Calculated properties

DFT (r2SCAN) run on amorphous InGaZnO4 (cooled at 270 K/ps), Ga atom (bonded to 4 O; 3.05 Å from the defect) at an O vacancy (charge +2; the missing O was bonded to 2 In and 2 Zn; nearest metals Zn at 1.6 Å, Zn at 1.9 Å, In at 2.5 Å, In at 2.6 Å and Ga at 3.0 Å) (remark: not checked against measurements; a learned potential made the glass; includes a lasting rearrangement of the glass; without the cell's charged background, about 0.2 eV higher per unit of positive charge; with the core hole its sign may differ) finished: initial-state Ga 1s binding-energy shift (relative to its element's mean in the defect-free film) = -0.25 eV, initial-state Ga 1s binding-energy shift (relative to the same atom without the defect) = -0.06 eV